We ran HISS on FeLa2LiO6 (#148) (remark: not the ground state) and found that its calculated largest gap near E_F is 2.909 eV, its calculated HOMO-LUMO energy gap ΔE_HL is 2.909 eV and its maximum site-projected spin moment is 2.837 Bohr magnetons. When As2Cu3KRb2 (#166) is calculated with PBEsol, the atomic volume is 25.8 A^3/atom. When the (100) surface plane of AlBN2 (#115) (7.0 Å slab) is calculated with HSE06, the calculated bandgap energy is 3.49 eV. When the (100) surface of TaNbPd (P4/nmm) (4.9 Å film) is calculated with SCAN+rVV10, the E_vac − E_F is 4.03 eV. We ran PBEsol on AgO8Pd4 (#12) (remark: without LO-TO splitting) and found that its highest optical phonon frequency at Γ is 562 1/cm. We ran HSE06 on a film with its surfaces parallel to the (111) planes of NbW (about 7 Å thick, with molybdenum in place of the outermost niobium) and found that its N(E) within ~0.2 eV of E_F is 0.590 states/eV per atom. When CsCu4S3 (#123) is calculated with r²SCAN, the N(E) within ~0.4 eV of E_F is 0.506 states/eV per atom. When Ni4Si4Ti2Zr (#71) is calculated with PET-OMat-S (machine-learned potential), the E_f is -0.83 eV/atom. We ran PBEsol on FeMn (#166) (remark: doubtful: the cells may be in different spin or electronic states, so their differences needn't come from the stated change) and found that its total magnetic moment per atom is 0.08 μB/atom. When the Sn(Bi) defect in Bi2Pd (#205) (site fraction 1/16) is calculated with MS-PBEl (remark: doubtful: it includes the strain energy of another functional's geometry), the ΔE_sub is -0.10 eV. We ran PBEsol on the (010) surface plane of Li2Na2NpO5 (#8) (9.0 Å slab) and found that its maximum site-projected spin moment is 0.920 Bohr magnetons. We ran r²SCAN on Au5Ni (#12) and found that its minimum atomic pair distance r_min is 2.643 Å. When the (11-20) surface plane of CGePb2 (#160) (6.1 Å slab) is calculated with r2SCAN+D3(BJ), the N(E) within ~0.2 eV of E_F is 0.316 states/eV per atom. When Ru substituting for Rh in Sr3InRhO6 (R-3c) (1 in 4) is calculated with PBEsol, the net spin magnetisation per cell is 1 Bohr magnetons and the maximum site-projected spin moment is 0.600 Bohr magnetons. When ClGdO3Se (#62) is calculated with MACE-MPA-0 (machine-learned potential), the E_f is -2.18 eV/atom. We ran r²SCAN on a neutral In vacancy (next to 4 As) in In4Ga2PAs5 (C2) (36-atom cell) and found that its avg. 1NN radial relaxation around the defect (+ outward, − inward) is -0.273 Å and its largest atomic shift in the host crystal is 0.350 Å. When the V(Fe)^0 defect in Co4FeZr (#216) (24-atom supercell) is calculated with PBEsol+DMFT, the largest paramagnetic-state d-shell local moment at long times is 2.683 Bohr magnetons and the largest instantaneous d-shell moment m_inst is 2.851 Bohr magnetons. We ran r2SCAN+SOC on the As(Si) defect (site 1 of 2) in IrNb2PdSi2 (#26) (site fraction 1/8) (remark: doubtful: it includes the strain energy of another functional's geometry) and found that its ΔE_sub is 0.96 eV. We ran HSE06 on the (010) surface plane of GaIn3P3Sb (#38) (20.9 Å slab) and found that its mean nearest-neighbor separation is 2.501 Å, its film thickness (nucleus to nucleus) is 21.01 Å and its minimum atomic pair distance r_min is 2.362 Å. When a neutral Si-on-Mg antisite in MgLaAgSi2 (I-4m2) (25-atom cell) is calculated with MVS, the N(E) within ~0.4 eV of E_F is 0.374 states/eV per atom. When AuSiY (#62) is calculated with PBEsol, the Debye temperature Θ_D from the average sound velocity is 308.6 K. When Al3Pt4Sc (#166) is calculated with PBEsol, the bulk modulus B_0 is 154 GPa. We ran rVV10 on a 2D form of Se5TaTeZr2 (#8) (1 ML) (remark: doubtful) and found that its E_vac − E_F is 5.04 eV. When Ca2Ge3Pd4Sc (#115) is calculated with r²SCAN, the E_f is -0.80 eV/atom. We ran Stillinger-Weber (force field) on Hg2SeTe3Zn2 (#156) and found that its atomic volume is 29.6 A^3/atom. We ran LDA+U on Co substituting for Hf in HfS3 (P21/m) (1 in 8) (remark: doubtful: the moment doesn't fit the electron count, so bands are partly filled on this k-mesh) and found that its calculated largest gap near E_F is 0.683 eV and its calculated HOMO-LUMO energy gap ΔE_HL is 0.000 eV. Measurements on undoped HfS3 (ZrSe3 type, P21/m) find an optical gap of 2.8 eV (optical absorption). We ran PBEsol on a neutral Zr-on-Mo antisite in Zr4MoIn3 (P4/mmm) (32-atom cell, from the pure elements) and found that its E_f is 0.59 eV. When OSi3Ti5 (#193) is calculated with HSE06, the E_f is -1.32 eV/atom. We ran HISS on the (100) surface of BaPdSi3 (I4mm) (6.6 Å film) and found that its N(E) within ~0.2 eV of E_F is 0.468 states/eV per atom. We ran vdW-DF2 on the Ta(Ge) defect in β-germanium nitride (#176) (site fraction 1/12) (remark: doubtful: the moment doesn't fit the electron count, so bands are partly filled on this k-mesh) and found that its calculated largest gap near E_F is 2.053 eV and its calculated HOMO-LUMO energy gap ΔE_HL is 0.000 eV. When the La(Ba) defect (7-fold site) in Ba2Bi2Sn (#9) (site fraction 1/12) is calculated with r²SCAN, the a-axis length is 4.747 Å, the b is 22.51 Å, the unit-cell edge length c is 7.502 Å, the average distance from the dopant site to its 7 nearest neighbors is 3.492 Å and the change in average atomic volume is -1.449 %. We ran HSE06 on the Te(Pb)^0 defect in Cd3PbSe2Te2 (#6) (32-atom supercell) and found that its calculated largest gap near E_F is 1.327 eV and its calculated HOMO-LUMO energy gap ΔE_HL is 1.327 eV.